First-principles data

Compound	Case	Method	Remark	Isotropic component of the ¹⁷O hyperfine tensor [MHz]	Smallest-magnitude principal value of the ¹⁷O hyperfine tensor [MHz]	¹⁷O hyperfine coupling Ayy (intermediate-magnitude principal value) [MHz]	Principal value of A(¹⁷O) with the largest magnitude [MHz]
non-crystalline In–Ga–Zn oxide with [In]:[Ga]:[Zn] = 1:3:6	O atom (neighbours Ga at 1.84 Å (which has 4 O), Ga at 1.90 Å (4 O), Zn at 2.00 Å (4 O); 2.46 Å from the defect) at an O vacancy with one H 2.4 Å away (charge 0; as H on metal; the missing O was bonded to 1 Ga and 2 Zn; the metals nearest to the vacant site are Zn at 1.6 Å, Ga at 1.8 Å, Ga at 2.7 Å, Zn at 2.9 Å and Zn at 3.4 Å)	r2SCAN	not checked against measurements; a learned potential made the glass; this form is never the stable one in HSE06	-33.5	-25.8	-26.0	-48.9
amorphous In-Ga oxide (In:Ga = 1:1)	O atom (neighbours Ga at 1.95 Å (which has 5 O), Ga at 2.11 Å (4 O), In at 2.18 Å (4 O), In at 2.32 Å (6 O); 2.69 Å from the defect) at an O vacancy with one H 3.1 Å away (charge 0; as H on metal; the missing O was bonded to 1 In and 2 Ga; the metals nearest to the vacant site are Ga at 1.9 Å, Ga at 2.2 Å, In at 2.2 Å, Ga at 2.6 Å and Ga at 3.5 Å)	LAK on r2SCAN geometries	not checked against measurements; a learned potential made the glass; it may ionize in a larger cell; this form is never the stable one in HSE06	-126	-110	-110	-158
amorphous oxide of In and Ga in the atomic ratio 1:2	O atom (neighbours Ga at 1.86 Å (which has 4 O), Ga at 1.98 Å (4 O), In at 2.14 Å (6 O); 3.08 Å from the defect) at an O vacancy holding one H (charge 0; as H on metal; the missing O was bonded to 1 In and 2 Ga; nearest metals Ga at 1.7 Å, Ga at 1.9 Å, Ga at 3.0 Å, Ga at 3.2 Å and In at 3.3 Å)	LAK on r2SCAN geometries	not checked against measurements; a learned potential made the glass; it may ionize in a larger cell; this form is never the stable one in HSE06	-90.0	-77.0	-77.0	-117
amorphous InGaZnO4	O atom (neighbours Ga at 1.89 Å (which has 3 O), Zn at 1.99 Å (4 O), Zn at 2.04 Å (4 O), In at 2.25 Å (5 O); 2.82 Å from the defect) at an O vacancy holding one H (charge 0; as H on metal; the missing O was bonded to 1 In, 1 Ga and 2 Zn; nearest metals Ga at 2.0 Å, Zn at 2.2 Å, In at 2.3 Å, Zn at 2.4 Å and In at 3.5 Å)	HSE06 on r2SCAN geometries	not checked against measurements; a learned potential made the glass; it may ionize in a larger cell; this form is never the stable one in HSE06	-148	-136	-137	-172
amorphous oxide of In and Ga in the atomic ratio 3:1	O atom (neighbours In at 2.06 Å (which has 6 O), In at 2.07 Å (6 O), In at 2.14 Å (4 O); 3.14 Å from the defect) at an O vacancy with one H 3.4 Å away (charge 0; as H on metal; the missing O was bonded to 2 In and 1 Ga; the metals nearest to the vacant site are In at 2.0 Å, In at 2.1 Å, In at 3.4 Å, In at 3.5 Å and In at 3.7 Å)	r2SCAN	not checked against measurements; a learned potential made the glass; this form is never the stable one in HSE06	-58.6	-43.3	-43.3	-89.2
amorphous oxide of In and Zn in the atomic ratio 5:1	O atom (neighbours Zn at 1.96 Å (which has 4 O), In at 2.11 Å (5 O), In at 2.20 Å (4 O), In at 2.27 Å (6 O); 2.42 Å from the defect) at an O vacancy with one H 2.6 Å away (charge 0; as H on metal; the missing O was bonded to 3 In; the metals nearest to the vacant site are In at 2.0 Å, In at 2.1 Å, In at 2.3 Å, Zn at 3.3 Å and Zn at 3.3 Å)	r2SCAN	not checked against measurements; a learned potential made the glass; it may ionize in a larger cell; this form is never the stable one in HSE06	-96.0	-83.0	-83.0	-122
non-crystalline In–Ga–Zn oxide with [In]:[Ga]:[Zn] = 1:1:2	O atom (neighbours Zn at 2.02 Å (which has 4 O), Zn at 2.05 Å (4 O), Zn at 2.07 Å (5 O), In at 2.11 Å (5 O); 2.41 Å from the defect) at an O vacancy with one H 4.0 Å away (charge 0; as H on metal; the missing O was bonded to 2 In and 2 Zn; the metals nearest to the vacant site are Ga at 1.8 Å, In at 2.0 Å, Zn at 2.1 Å, Zn at 2.8 Å and Zn at 3.3 Å)	LAK on r2SCAN geometries	not checked against measurements; a learned potential made the glass; this form is never the stable one in HSE06	-27.0	-17.7	-17.9	-45.4
amorphous In-Ga-Zn oxide (In:Ga:Zn = 1:2:1)	O atom (neighbours Ga at 1.89 Å (which has 4 O), In at 2.23 Å (4 O), In at 2.26 Å (5 O), In at 2.46 Å (5 O); 3.45 Å from the defect) at an O vacancy holding one H (charge 0; as H on metal; the missing O was bonded to 2 In and 1 Ga; nearest metals Ga at 2.0 Å, In at 2.1 Å, In at 2.2 Å, In at 3.2 Å and Zn at 3.3 Å)	LAK on r2SCAN geometries	not checked against measurements; a learned potential made the glass; it may ionize in a larger cell; this form is never the stable one in HSE06	-177	-162	-163	-208
amorphous In-Ga-Zn oxide (In:Ga:Zn = 2:1:1)	O atom (neighbours Ga at 1.91 Å (which has 4 O), Zn at 1.99 Å (4 O), Zn at 2.06 Å (4 O), In at 2.27 Å (5 O); 2.94 Å from the defect) at an O vacancy with one H 2.0 Å away (charge 0; as H on metal; the missing O was bonded to 2 In and 2 Zn; the metals nearest to the vacant site are In at 2.1 Å, In at 2.2 Å, Zn at 2.2 Å, Zn at 2.4 Å and Zn at 3.4 Å)	LAK on r2SCAN geometries	not checked against measurements; a learned potential made the glass; it may ionize in a larger cell; this form is never the stable one in HSE06	-76.3	-67.9	-68.2	-92.8
amorphous Ga-Zn oxide (Ga:Zn = 2:1)	O atom (neighbours Ga at 1.85 Å (which has 2 O), Zn at 1.96 Å (4 O), Zn at 2.02 Å (4 O); 3.02 Å from the defect) at an O vacancy holding one H (charge 0; as H on metal; the missing O was bonded to 2 Ga and 1 Zn; nearest metals Zn at 1.7 Å, Ga at 2.1 Å, Ga at 2.5 Å, Ga at 3.0 Å and Ga at 3.2 Å)	HSE06 on r2SCAN geometries	not checked against measurements; a learned potential made the glass; it may ionize in a larger cell; this form is never the stable one in HSE06	-80.0	-64.0	-65.0	-111
amorphous In-Ga-Zn oxide (In:Ga:Zn = 2:3:1)	O atom (neighbours Ga at 1.89 Å (which has 5 O), Zn at 2.11 Å (4 O), In at 2.11 Å (4 O), Zn at 2.13 Å (4 O); 3.5 Å from the defect) at an O vacancy holding one H (charge 0; as H on metal; the missing O was bonded to 1 In, 1 Ga and 1 Zn; nearest metals Ga at 1.9 Å, Zn at 2.0 Å, In at 2.1 Å, In at 3.2 Å and In at 3.2 Å)	r2SCAN	not checked against measurements; a learned potential made the glass; it may ionize in a larger cell; this form is never the stable one in HSE06	-38.0	-28.5	-28.7	-56.8
amorphous In-Zn oxide (In:Zn = 1:3)	O atom (neighbours Zn at 1.91 Å (which has 4 O), Zn at 1.96 Å (4 O), In at 2.07 Å (4 O); 4.51 Å from the defect) at an O vacancy holding one H (charge 0; as H on metal; the missing O was bonded to 2 In and 2 Zn; nearest metals In at 2.0 Å, Zn at 2.1 Å, Zn at 2.3 Å, In at 2.6 Å and Zn at 2.7 Å)	LAK on r2SCAN geometries	not checked against measurements; a learned potential made the glass; it may ionize in a larger cell; this form is never the stable one in HSE06	-53.6	-42.1	-42.7	-76.0
amorphous In-Ga-Zn oxide (In:Ga:Zn = 1:3:2)	O atom (neighbours Ga at 1.86 Å (which has 4 O), Ga at 1.96 Å (5 O), Ga at 1.98 Å (4 O); 5.26 Å from the defect) at an O vacancy (charge +1; the missing O was bonded to 3 Ga; nearest metals Ga at 2.1 Å, Ga at 2.5 Å, Ga at 2.6 Å, Zn at 2.7 Å and Ga at 3.5 Å)	LAK on r2SCAN geometries	not checked against measurements; a learned potential made the glass; this form is never the stable one in HSE06	-90.0	-72.0	-72.0	-127